Computed values

KSnFBr₂ (P2₁/m) by r²SCAN+D3(BJ) -> enthalpy of formation -1.9 eV per atom
Ti₅Rh₄Pd (P4/mmm) by r²SCAN -> enthalpy of formation -0.7 eV per atom
CaNbIr₂Al (I4̄m2) by LDA (remark: doubtful: it includes the strain energy of another functional's geometry) -> enthalpy of formation -0.6 eV per atom
Sc₄CN (C2/m) by TM (remark: doubtful: it includes the strain energy of another functional's geometry) -> enthalpy of formation -0.9 eV per atom
Ti₃Zn₂O (P4₁32) by r²SCAN+rVV10 -> enthalpy of formation -1.2 eV per atom
Hf₃Ti₄C₂N₅ (R3m) by r²SCAN+SOC (remark: doubtful: it includes the strain energy of another functional's geometry) -> enthalpy of formation -1.7 eV per atom
MgCu₉Sn₂ (R3̄m) by vdW-DF3-opt1 -> enthalpy of formation 0.0 eV per atom
MgSc₂Ir (P4/mmm) by PBEsol -> enthalpy of formation -0.5 eV per atom
SrSn₂Te₃ (P3̄m1) by OFR2 (remark: doubtful: it includes the strain energy of another functional's geometry) -> enthalpy of formation -0.8 eV per atom
CdI₂ (P3̄m1), 2D slab, layer number N = 1 by PBEsol+D3(BJ) (remark: doubtful: it includes the strain energy of another functional's geometry) -> enthalpy of formation -0.8 eV per atom
Ge2SnTe4 (C2/m) by optB86b-vdW (remark: doubtful: it includes the strain energy of another functional's geometry) -> enthalpy of formation -0.1 eV per atom
Al5N2PAs2 (Imm2) by r²SCAN -> enthalpy of formation -0.8 eV per atom
Ba₂CuZn (R3m) by MACE-MPA-0 (machine-learned potential) -> enthalpy of formation -0.1 eV per atom
Zr₂Co₂Sn (P4/mbm) by r²SCAN -> enthalpy of formation -0.3 eV per atom
La₃Ni₂N₃SbP (Cmcm) by r²SCAN -> enthalpy of formation -1.1 eV per atom
Ti2Mo3 (R-3m) by rVV10 (remark: doubtful: it includes the strain energy of another functional's geometry) -> enthalpy of formation -0.1 eV per atom